formula  symmetry  case  theory  result
LaCrF6  R-3m  -  r2SCAN+SOC  MAE/V -0.090 MJ/m³; magnetocrystalline energy -0.054 meV per magnetic atom; μ₀M_spin 0.36 T
orthorhombic Ba₃GeO₄  Pmn2₁, #31  -  r2SCAN meta-GGA  energy separation between the two highest valence bands 0.00 eV
rhombohedral ZnBeS₂  R3m, #160  -  r2SCAN meta-GGA  NN Be–S separation 2.09 Å; NN Zn–S separation 2.28 Å
triclinic C₂₀H₂₈CuN₁₀O₈  P-1, #2  -  r2SCAN+rVV10  hull distance 336 meV per atom; crystal binding energy relative to isolated atoms 4.57 eV/atom; D_calc 1.67 g/cm^3
orthorhombic Mn₃Co  Immm, #71  -  r2SCAN meta-GGA  mean atoms-in-molecules (AIM) basin volume for Mn 12.6 Å3; mean atoms-in-molecules (AIM) basin volume for Co 14.0 Å3
tetragonal Ti₃Ni₁₂Sb  P4/mmm, #123  121Sb Mössbauer spectrum  r2SCAN meta-GGA  Sb Mössbauer shift δ (w.r.t. InSb) 3.08 mm/s; quadrupole coupling eQV_zz at the Sb site -1.84 mm/s; main component Vzz of the EFG tensor at Sb 4.19 ×10²¹ V/m²; EFG asymmetry parameter η at the Sb site 0.00
TiVMoCo  F-43m  -  r2SCAN meta-GGA  average Bader charge of Ti 1.23 e; average Bader charge of V 0.76 e; average Bader charge of Mo -0.90 e; average Bader charge of Co -1.08 e
tetragonal Sr₂AcAlO₅  I4/mcm, #140  -  r2SCAN shifted to the HSE06 gap  direct absorption onset at α = 1 μm⁻¹ 6.11 eV; computed absorption threshold measured from the band-gap energy 0.38 eV; direct absorption onset at α = 10 μm⁻¹ 6.71 eV; α_direct at λ = 589 nm 0.00 per μm; photovoltaic efficiency limit of a 0.5 μm film from direct optical transitions 0.0 %